Q: What does ωB97M-V/SMD//B3LYP-D4 give for the second transition state in the aqueous cleavage of the Si-O bond of Si(CH2CH2CF3)(OH)2-OSiH3 (a cluster model of a low-k film or a silane's monolayer) by water (3 further explicit waters, in pure water, associative path; at this point: Si-O breaks and H transfer)?
A: The WBI(Si–O_leaving) is 0.41, the intrinsic atomic orbital (IAO) charge on the Si center is 1.78 e and the intrinsic atomic orbital (IAO) charge of the departing oxygen is -0.94 e.

Q: What does ωB97M-V/SMD//B3LYP-D4 give for the fifth transition state in the aqueous cleavage of the Si-O bond of SiF3-OSiH3 (a cluster model of SiO2) by F⁻ (4 further explicit waters, etchant at 1 mol/L, associative path; at this point: Si-O breaks)?
A: The WBI(Si–O_leaving) is 0.08, the intrinsic atomic orbital (IAO) charge on the Si center is 2.03 e and the intrinsic atomic orbital (IAO) charge of the departing oxygen is -0.90 e.

Task: estimate the ωB97M-V/SMD//B3LYP-D4 result for the second intermediate in the aqueous cleavage of the Si-O bond of Si(NH2)2(OH)-OSiH3 (a cluster model of silicon oxynitride) by HO2⁻ (keeping its O-O bond) (3 further explicit waters, etchant at 1 mol/L, associative path; at this point: adduct).
Answer: WBI(Si–O_leaving) 0.57, intrinsic atomic orbital (IAO) charge on the Si center 1.80 e and intrinsic atomic orbital (IAO) charge of the departing oxygen -1.04 e

Task: estimate the ωB97M-V/SMD//B3LYP-D4 result for the 1st intermediate of aq. Si-O cleavage by HF (Si(OH)3-OSi(OH)3, cluster model for SiO2) (6 further explicit waters, etchant at 1 mol/L, associative path; at this point: adduct).
Answer: WBI(Si–O_leaving) 0.67, intrinsic atomic orbital (IAO) charge on the Si center 1.91 e, intrinsic atomic orbital (IAO) charge of the departing oxygen -1.02 e and new-bond Si–F Wiberg index 0.41

Task: estimate the ωB97M-V/SMD//B3LYP-D4 result for the third intermediate in the aqueous cleavage of the Si-O bond of Si(NH2)(OH)2-OSiH3 (a cluster model of silicon oxynitride) by HO2⁻ (keeping its O-O bond) (3 further explicit waters, etchant at 1 mol/L, associative path; at this point: adduct).
Answer: WBI(Si–O_leaving) 0.52, intrinsic atomic orbital (IAO) charge on the Si center 1.78 e and intrinsic atomic orbital (IAO) charge of the departing oxygen -1.01 e

Q: What does ωB97M-V/SMD//B3LYP-D4 give for the intermediate in the aqueous cleavage of the Si-O bond of Si(OH)3-OSi(OH)2F (a cluster model of SiO2) by water (helped by H3PO4) (3 further explicit waters, etchant at 1 mol/L, associative path; at this point: adduct)?
A: The WBI(Si–O_leaving) is 0.66, the intrinsic atomic orbital (IAO) charge on the Si center is 1.90 e and the intrinsic atomic orbital (IAO) charge of the departing oxygen is -1.02 e.

Task: estimate the ωB97M-V/SMD//B3LYP-D4 result for the third intermediate in the aqueous cleavage of the Si-O bond of SiF3-OHf(OH)3 (a cluster model of a silicate of Hf) by HF2⁻ (3 further explicit waters, etchant at 1 mol/L, associative path; at this point: adduct).
Answer: WBI(Si–O_leaving) 0.47, intrinsic atomic orbital (IAO) charge on the Si center 1.99 e and intrinsic atomic orbital (IAO) charge of the departing oxygen -0.82 e

Q: What does ωB97M-V/SMD//B3LYP-D4 give for the second transition state in the aqueous cleavage of the Si-O bond of Si(CH3)(OH)2-OSi(OH)3 (a cluster model of a low-k organosilicate) by two HF (3 further explicit waters, etchant at 1 mol/L, its parts already together, associative path; at this point: Si-O breaks and 2 H transfers)?
A: The WBI(Si–O_leaving) is 0.39, the intrinsic atomic orbital (IAO) charge on the Si center is 1.83 e and the intrinsic atomic orbital (IAO) charge of the departing oxygen is -0.94 e.

Q: What does ωB97M-V/SMD//B3LYP-D4 give for the second transition state for Si–O bond cleavage in the SiO2 cluster model Si(OSiH3)(OH)F-OSiH3 by H3PO4 and H3O⁺ in aqueous solution (3 further explicit waters, etchant at 1 mol/L, its parts already together, associative path; at this point: H transfer)?
A: The WBI(Si–O_leaving) is 0.49, the intrinsic atomic orbital (IAO) charge on the Si center is 1.92 e and the intrinsic atomic orbital (IAO) charge of the departing oxygen is -0.92 e.

Task: estimate the ωB97M-V/SMD//B3LYP-D4 result for the intermediate in the aqueous cleavage of the Si-O bond of Si(OSiH3)2F-OSiH3 (a cluster model of SiO2) by acetic acid (3 further explicit waters, etchant at 1 mol/L, associative path; at this point: adduct).
Answer: WBI(Si–O_leaving) 0.69, intrinsic atomic orbital (IAO) charge on the Si center 1.90 e and intrinsic atomic orbital (IAO) charge of the departing oxygen -1.00 e

Q: What does ωB97M-V/SMD//B3LYP-D4 give for the first intermediate in the aqueous cleavage of the Si-O bond of SiF3-OAl(OH)3⁻ (a cluster model of a silicate of Al) by OH⁻ (3 further explicit waters, etchant at 1 mol/L, associative path; at this point: adduct) (remark: continuum solvation is poor at so high a charge)?
A: The WBI(Si–O_leaving) is 0.82, the intrinsic atomic orbital (IAO) charge on the Si center is 2.01 e and the intrinsic atomic orbital (IAO) charge of the departing oxygen is -1.09 e.

Q: What does ωB97M-V/SMD//B3LYP-D4 give for the second transition state of Si-O bond breaking during aqueous etching of SiGe with HF (modeled by the SiH2(GeH3)-OH cluster) (3 further explicit waters, etchant at 1 mol/L, associative path; at this point: 2 H transfers)?
A: The WBI(Si–O_leaving) is 0.51, the intrinsic atomic orbital (IAO) charge on the Si center is 0.95 e and the intrinsic atomic orbital (IAO) charge of the departing oxygen is -0.90 e.

Task: estimate the ωB97M-V/SMD//B3LYP-D4 result for the first transition state in the aqueous cleavage of the Si-O bond of SiF3-OGa(OH)2(H2O) (a cluster model of a silicate of Ga) by F⁻ (3 further explicit waters, etchant at 1 mol/L, associative path; at this point: Si-F forms).
Answer: WBI(Si–O_leaving) 0.88, intrinsic atomic orbital (IAO) charge on the Si center 2.07 e, intrinsic atomic orbital (IAO) charge of the departing oxygen -1.02 e and Wiberg bond index (WBI) for the incipient Si–F bond 0.14